Simulation summary

An O atom (neighbours Zn at 1.93 Å (which has 4 O), In at 2.02 Å (4 O), In at 2.19 Å (5 O); 3.36 Å from the defect) at an O vacancy (charge +1; the missing O was bonded to 2 In and 1 Ga; nearest metals Ga at 1.8 Å, In at 2.1 Å, Zn at 3.3 Å, In at 3.5 Å and In at 3.7 Å) in amorphous InGaZnO4 of low density (4.75 g/cm³) was studied in DFT-r2SCAN (remark: not checked against measurements; a learned potential made the glass; this form is never the stable one in HSE06), where its ¹⁷O a_iso equals -26.9 MHz, its ¹⁷O hyperfine principal value (smallest in magnitude) equals -14.4 MHz, its principal ¹⁷O hyperfine coupling constant of intermediate magnitude equals -14.7 MHz and its largest-magnitude principal value of the ¹⁷O hyperfine tensor equals -51.6 MHz.